Computed values

r2SCAN predicts that PdCrSnO6 in #102 has a largest local spin moment inside an integration sphere of 1.70 Bohr magnetons and an E(best non-AM order) − E(best AM order) of -12 meV per magnetic atom.